crystal & case & functional & remark & relaxation energy (charge +2, from the geometry of charge +1) [eV] & Huang Rhys factor (charge +2, from the geometry of charge +1) & effective phonon energy (charge +2, along the +2/+1 configuration coordinate) [meV] & relaxation energy (charge +1, from the geometry of charge +2) [eV] & Huang Rhys factor (charge +1, from the geometry of charge +2) & effective phonon energy (charge +1, along the +2/+1 configuration coordinate) [meV] \\
\hline
baddeleyite-type hafnium oxide & C dopant on an O site, at the O site with 3 Hf neighbors (average distance 2.08 Å), spin moment 0 μB in the +2 charge state and 1 μB in the +1 charge state, with the +2 charge state in a metastable structure & DD-r²SCAN & one charge is never the lowest (negative U); the spin is unsure; a lower electronic state was found; such values missed their lab check & 1.30 & 31 & 36 & 1.27 & 32 & 34 \\